DFT results

Q: What does r2SCAN ΔSCF on r2SCAN+rVV10 geometries give for a C atom (in C13H17HfO4; bonded to O and 3 C) of the adsorbed product of the step O-Hf(MeCp)2(OMe)* + O3 → O-Hf(MeCp)(OMe)(MeCpO3)* (earlier: Hf(MeCp)2Me(OMe) binds at O-H and loses Me as CH4) on (101)-oriented α-cristobalite SiO2 with a single-silanol surface concentration of 4.9 × 10¹⁴ cm⁻² (areal coverage of 0.61 per square nanometer) (remark: its lab check passed, but had no case like this; the product may have lower forms)?
A: The BE(C 1s) relative to E_vac of the surface prior to adsorption (single-line experimental calibration) is 292.11 eV.

Task: estimate the RPBE ΔSCF on r2SCAN+rVV10 geometries result for a C atom (in C4H4S; bonded to H, C and S, and to Ru of the surface) of reacted thiophene (rearranged) on clean Ru(0001) (areal coverage of 0.99 per square nanometer) (remark: its lab check passed, but had no case like this; other products may be lower).
Answer: C 1s core-level binding energy relative to EF (calibrated against one experimental peak) 284.21 eV

Task: estimate the r2SCAN ΔSCF on r2SCAN+rVV10 geometries result for a C atom (in C4H11NSi; bonded to 3 H and C; C-C 1.52 Å) of reacted SiH3(NEt2) (split into C4H11NSi (on Al and Ru) and 2 × H (on Ru)) on clean RuAl(110) (areal coverage of 1.00 per square nanometer) (remark: its lab check passed, but had no case like this; other products may be lower; the hole is probably overscreened in this small cell; a charge-transfer final state, so the main line may lie higher).
Answer: C 1s core-level binding energy relative to EF (calibrated against one experimental peak) 285.29 eV

Q: What does r2SCAN ΔSCF on r2SCAN+rVV10 geometries give for a C atom (bonded to 3 H and C; one of 3 alike) of intact adsorbed AlEt3 on clean TiN(100) (areal coverage of 0.86 per square nanometer) (remark: its lab check passed, but had no case like this; the hole is probably overscreened in this small cell)?
A: The C 1s core-level binding energy relative to EF (calibrated against one experimental peak) is 285.70 eV.

Q: What does HSE06 ΔSCF on r2SCAN+rVV10 geometries give for a C atom (in C2H4O; bonded to H, O and C, and to N of the surface) of reacted MeCHO (turned into C2H6NO (with NH2 from the slab, on Si)) on amorphous Si2N2O with 1.7 NH2, 3.4 OH and 3.4 NH per nm² (areal coverage of 0.85 per square nanometer) (remark: its lab check passed, but had no case like this; one small patch, and a learned potential made the glass; the surface is metastable, as it has a lower form; other products may be lower)?
A: The BE(C 1s) relative to E_vac of the surface prior to adsorption (single-line experimental calibration) is 292.61 eV.

Q: What does PBEsol ΔSCF on r2SCAN+rVV10 geometries give for a C atom (in C6H18N3Ti; bonded to 3 H and N; one of 6 alike) of the adsorbed product of the step N-H* + Ti(NMe2)4 → N-Ti(NMe2)3* + HNMe2 on β-Si3N4(0001) surface with 6.0 NH2 and 6.0 NH groups per nm² (areal coverage of 0.67 per square nanometer) (remark: its lab check passed, but had no case like this; the product may have lower forms)?
A: The BE(C 1s) relative to E_vac of the surface prior to adsorption (single-line experimental calibration) is 289.89 eV.

Q: What does PBEsol ΔSCF on r2SCAN+rVV10 geometries give for a C atom (bonded to H and 2 C, and to Ni of the surface; one of 2 alike) of intact adsorbed aniline on pristine NiSi(010) in the Pnma setting with b as the smallest lattice parameter (areal coverage of 0.89 per square nanometer) (remark: its lab check passed, but had no case like this; the thin slab distorts; the surface is metastable, as it has a lower form)?
A: The C 1s core-level binding energy relative to EF (calibrated against one experimental peak) is 284.54 eV.

Q: What does PBEsol ΔSCF on r2SCAN+rVV10 geometries give for a C atom (in C3H9Si; bonded to 3 H and Si; one of 3 alike) of reacted SiMe3(NHSiMe3) (split into C3H9Si (on O) and C3H10NSi (on Hf)) on bare m-HfO2(-111) surface (areal coverage of 0.76 per square nanometer) (remark: its lab check passed, but had no case like this; other products may be lower)?
A: The BE(C 1s) relative to E_vac of the surface prior to adsorption (single-line experimental calibration) is 289.53 eV.

Task: estimate the PBEsol ΔSCF on r2SCAN+rVV10 geometries result for a C atom (bonded to 2 O and C) of intact adsorbed acetic acid on p(2×1)-O/Mo(110) (0.5 ML, threefold hollow) (areal coverage of 0.89 per square nanometer).
Answer: C 1s core-level binding energy relative to EF (calibrated against one experimental peak) 287.59 eV

Task: estimate the HSE06 ΔSCF on r2SCAN+rVV10 geometries result for a C atom (in C2H6AlO3; bonded to 2 H, O and Al) of the adsorbed product of the step O-AlMe2* + O3 → O-AlMe(CH2-OOOH)* (earlier: AlMe3 monomer binds at O-H and loses Me as CH4) on hydroxylated α-Al2O3(0001) (15.3 bridging OH/nm²) (areal coverage of 0.73 per square nanometer) (remark: its lab check passed, but had no case like this; the product may have lower forms).
Answer: BE(C 1s) relative to E_vac of the surface prior to adsorption (single-line experimental calibration) 288.91 eV

Q: What does r2SCAN ΔSCF on r2SCAN+rVV10 geometries give for a C atom (in C3H8N; bonded to 3 H and C) of the adsorbed product of the step Hf(NEtMe)4 → Hf(NEtMe)3* + NEtMe* on bare Si(100), with buckled dimers (p(2×2)) (coverage 0.85 per nm²) (remark: its lab check passed, but had no case like this; the product may have lower forms)?
A: The BE(C 1s) relative to E_vac of the surface prior to adsorption (single-line experimental calibration) is 289.88 eV.

Task: estimate the HSE06 ΔSCF on r2SCAN+rVV10 geometries result for a C atom (bonded to 3 H and Ga; C-Ga 1.95 Å) of intact adsorbed GaMe3 on pristine surface of amorphous InGaZnO4 (areal coverage of 0.86 per square nanometer) (remark: its lab check passed, but had no case like this; one small patch, and a learned potential made the glass; at best metastable, as a reacted form is lower).
Answer: BE(C 1s) relative to E_vac of the surface prior to adsorption (single-line experimental calibration) 289.10 eV

Task: estimate the r2SCAN ΔSCF on r2SCAN+rVV10 geometries result for a C atom (bonded to 3 C, and to Ir of the surface) of intact adsorbed (1,3-cyclohexadiene)(methylcyclopentadienyl)iridium on clean Ir(111) (areal coverage of 0.98 per square nanometer) (remark: its lab check passed, but had no case like this; partly dissociated, with a bond stretched by over 18%).
Answer: C 1s core-level binding energy relative to EF (calibrated against one experimental peak) 284.52 eV

Task: estimate the RPBE ΔSCF on r2SCAN+rVV10 geometries result for a C atom (bonded to H and 2 C, and to Ta of the surface; C-C 1.37 to 1.49 Å, C-surface Ta 2.78 Å; one of 2 alike) of intact adsorbed pyridine on clean (100) facet of the cubic polymorph of TaN (distorted structure) (areal coverage of 0.65 per square nanometer) (remark: its lab check passed, but had no case like this; the thin slab distorts; the surface is metastable, as it has a lower form; the slab is probably too thin, so it may be 0.4 eV off).
Answer: C 1s core-level binding energy relative to EF (calibrated against one experimental peak) 284.53 eV